compound  case  theory  remark  ⁷¹Ga C_Q [MHz]  asymmetry parameter of the nuclear quadrupole interaction
amorphous InGaZnO4  Ga atom (bonded to 5 O; 3.99 Å from the defect) at an O vacancy holding two H (charge 0; as two H on metals; the missing O was bonded to 1 In and 2 Ga; nearest metals Ga at 2.0 Å, Ga at 2.0 Å, In at 2.4 Å, Zn at 2.9 Å and Zn at 3.0 Å)  r2SCAN meta-GGA  such values missed their lab check; a learned potential made the glass; the sign means little, as η is near 1  16.7  0.97